r2SCAN meta-GGA gives the In₃P₂Sb(010) surface [#44] (12.9 Å thick film) a surface energy of 0.70 J/m2.